DFT results

## Sc₂Zr₃N₄ (space group P3̄m1, #164)
r²SCAN results
elongation of the equilibrium shape: 1.06
flatness of the equilibrium shape: 1
share of the equilibrium shape on its main form of face: 92 %
mean surface energy of the equilibrium shape: 1.48 J/m²
formation energy of a 5 nm particle: -1.677 eV per atom
sphericity of the equilibrium shape: 0.82

## Fe₂Al₃Si (space group Fd3̄m, #227)
r²SCAN results
shear modulus: 95 GPa
Young's modulus: 231 GPa

## MnCo5Ga6 (space group Immm)
r²SCAN results
root-mean-square Fermi velocity: 3.53 10⁵ m/s
plasma frequency along a: 3.99 eV
plasma frequency along b: 2.39 eV
plasma frequency along c: 1.50 eV

## wurtzite cobalt(II) oxide
HSE results
net magnetic moment: 0.00 μB/atom

## (1 1 2)-oriented Rh₂ZrGa surface (space group I4/mmm, #139)
the study of adsorption in HSE06+D4 (starting from r²SCAN's structures) results
adsorption energy of Cl by HSE06+D4: -1.96 eV
adsorption energy of CO by HSE06+D4: -1.82 eV
adsorption energy of Cl less that of CO by HSE06+D4: -0.14 eV

## Ca₂BiO₂(AsO₄) (space group Cmc2₁, #36)
r²SCAN results
formation energy: -2.31 eV/atom

## 2H-SiC (space group P63mc)
HSE06 with spin-orbit coupling results
band gap with spin-orbit coupling in HSE06: 3.16 eV
spin splitting at the valence edge in HSE06: 0.000 meV
linear coefficient of the valence edge's spin splitting in HSE06: 0.00 eV Å
share of Rashba's pattern in the valence edge's spins in HSE06: 0.00 %
spin splitting at the conduction edge in HSE06: 0.000 meV
valley splitting of the valence edge in HSE06: 0.000 meV
lab value: band gap 3.33 eV (2H, indirect)

## Ba3Ta6Si4O26 (space group P-62m)
r²SCAN results
bulk modulus: 112 GPa

## LaNi₂Al₃ (space group P6/mmm, #191)
r²SCAN results
spin polarisation of the current, negative for the minority spin: 0.00 %
lowest plasma frequency of any direction: 4.79 eV
highest plasma frequency of any direction: 4.97 eV
resistivity times mean free path: 11.3 10⁻¹⁶ Ω m²
resistivity times mean free path, along the best axis: 10.9 10⁻¹⁶ Ω m²
resistivity times mean free path, along the worst axis: 12.3 10⁻¹⁶ Ω m²

## MgB₉N (space group R3̄m, #166), manganese in an interstitial position
the study of a defect (r²SCAN, against HSE06's band edges) results
defect's formation energy in mid-gap, under the growth that favours it: 4.47 eV
interstitial's formation energy in mid-gap, from its element: 3.77 eV

## Ca2Si5N8 (space group Cc)
r²SCAN results
formation energy: -1.41 eV/atom

## (1 3 0)-oriented Ti₃GaC surface (space group Cmcm, #63)
GGA-PBEsol results
surface energy: 2.19 J/m2